First-principles data

crystal & space group & system & method & remark & result \\
\hline
α-Al$_2$O$_3$ & #167 & F replacing O, N↑ − N↓ equivalent to 1 μB at q = 0 and 0 μB at q = -1 & HISS & one charge is never the lowest (negative U); it has rearranged away from the named sites; such values missed their lab check & E$_{rel}$ (q = 0, from the q = -1 geometry) 2.87 eV; E$_{rel}$ (q = -1, from the q = 0 geometry) 2.15 eV \\
zinc-blende GaAs & F-43m & As on Ga's site next to interstitial H, net spin 1 μB at charge 0 and 0 μB at charge -1 & DFT (r2SCAN) & one charge is never the lowest (negative U); such values missed their lab check & E$_{rel}$ (q = 0, from the q = -1 geometry) 0.09 eV; Huang–Rhys factor for lattice relaxation after the charge-state change -1 → 0, evaluated in charge state 0 4.2; ħΩ (charge 0, 0/-1 configuration coordinate) 20 meV; E$_{rel}$ (q = -1, from the q = 0 geometry) 0.09 eV; Huang–Rhys factor for lattice relaxation after the charge-state change 0 → -1, evaluated in charge state -1 4.2; ħΩ (charge -1, 0/-1 configuration coordinate) 20 meV \\
4H-SiC & P63mc & vanadium (V, which isn't a vacancy) on Si's site next to a vacancy of C, on the hexagonal site of C and the hexagonal site of Si, net spin 2 μB at charge +1 and 1 μB at charge 0 & DD-r2SCAN & the spin is unsure; such values missed their lab check & E$_{rel}$ (q = +1, from the q = 0 geometry) 0.50 eV; Huang–Rhys factor for lattice relaxation after the charge-state change 0 → +1, evaluated in charge state +1 11; ħΩ (charge +1, +1/0 configuration coordinate) 41 meV; E$_{rel}$ (q = 0, from the q = +1 geometry) 0.50 eV; Huang–Rhys factor for lattice relaxation after the charge-state change +1 → 0, evaluated in charge state 0 10; ħΩ (charge 0, +1/0 configuration coordinate) 42 meV \\
anatase TiO$_2$ & - & Sc replacing Ti, N↑ − N↓ equivalent to 0 μB at q = +1 and 1 μB at q = 0 & hybrid DFT (HSE06) & the same atoms are lower as another defect; the spin is unsure; may be a broken-symmetry spin state; from an extrapolated curve; such values missed their lab check & E$_{rel}$ (q = +1, from the q = 0 geometry) 1.14 eV; Huang–Rhys factor for lattice relaxation after the charge-state change 0 → +1, evaluated in charge state +1 26 \\
wurtzite AlN & #186 & S replacing N, N↑ − N↓ equivalent to 0 μB at q = +1 and 1 μB at q = 0 & DFT (r2SCAN) & such values missed their lab check & E$_{rel}$ (q = +1, from the q = 0 geometry) 1.40 eV; Huang–Rhys factor for lattice relaxation after the charge-state change 0 → +1, evaluated in charge state +1 24; ħΩ (charge +1, +1/0 configuration coordinate) 53 meV; ħΩ (charge 0, +1/0 configuration coordinate) 54 meV; 0 K emission peak width (FWHM) for capture of a VBM hole by the 0 charge state 0.69 eV \\
bixbyite In$_2$O$_3$ & #206 & N interstitial, N↑ − N↓ equivalent to 0 μB at q = +3 and 1 μB at q = +2 & DFT (r2SCAN) & a lower electronic state was found; such values missed their lab check & E$_{rel}$ (q = +3, from the q = +2 geometry) 1.08 eV \\
beta-Ga2O3 & C2/m & Mo on Ga's site, on the Ga site with 4 O neighbours at a mean 1.84 Å, net spin 0 μB at charge +3 and 1 μB at charge +2, in a metastable form at charge +2 & HISS & such values missed their lab check & E$_{rel}$ (q = +3, from the q = +2 geometry) 1.36 eV; Huang–Rhys factor for lattice relaxation after the charge-state change +2 → +3, evaluated in charge state +3 36; ħΩ (charge +3, +3/+2 configuration coordinate) 33 meV; E$_{rel}$ (q = +2, from the q = +3 geometry) 1.37 eV; Huang–Rhys factor for lattice relaxation after the charge-state change +3 → +2, evaluated in charge state +2 35; ħΩ (charge +2, +3/+2 configuration coordinate) 34 meV \\
diamond cubic Si & Fd-3m & As on Si's site next to As on Si's site, net spin 1 μB at charge +1 and 0 μB at charge 0 & DD-r2SCAN & it has rearranged away from the named sites; the pair isn't bound at some charges; such values missed their lab check & E$_{rel}$ (q = +1, from the q = 0 geometry) 0.73 eV; E$_{rel}$ (q = 0, from the q = +1 geometry) 0.08 eV \\
InGaZnO$_4$ & #10 & F interstitial adjacent to Al replacing Ga, no cation disorder, net spin moment per supercell 1 μB in charge state 0 and 0 μB in charge state -1 & DFT (r2SCAN) & from an extrapolated curve; such values missed their lab check & E$_{rel}$ (q = 0, from the q = -1 geometry) 0.42 eV; Huang–Rhys factor for lattice relaxation after the charge-state change -1 → 0, evaluated in charge state 0 10 \\
wurtzite GaN & #186 & Zn replacing Ga adjacent to Be replacing Ga, N↑ − N↓ equivalent to 0 μB at q = 0 and 1 μB at q = -1 & HISS & one charge is never the lowest (negative U); a lower electronic state was found; from an extrapolated curve; such values missed their lab check & E$_{rel}$ (q = -1, from the q = 0 geometry) 4.29 eV \\
monoclinic HfO2 & P21/c & Mg on Hf's site next to Ti on Hf's site, net spin 1 μB at charge -1 and 0 μB at charge -2 & hybrid DFT (HSE06) & one charge is never the lowest (negative U); from an extrapolated curve; such values missed their lab check & E$_{rel}$ (q = -1, from the q = -2 geometry) 1.10 eV; Huang–Rhys factor for lattice relaxation after the charge-state change -2 → -1, evaluated in charge state -1 32 \\
wurtzite ZnO & P63mc & vanadium (V, which isn't a vacancy) on Zn's site, net spin 0 μB at charge +3 and 1 μB at charge +2 & HISS & such values missed their lab check & E$_{rel}$ (q = +3, from the q = +2 geometry) 1.22 eV; Huang–Rhys factor for lattice relaxation after the charge-state change +2 → +3, evaluated in charge state +3 28; ħΩ (charge +3, +3/+2 configuration coordinate) 40 meV; E$_{rel}$ (q = +2, from the q = +3 geometry) 1.31 eV; Huang–Rhys factor for lattice relaxation after the charge-state change +3 → +2, evaluated in charge state +2 31; ħΩ (charge +2, +3/+2 configuration coordinate) 40 meV \\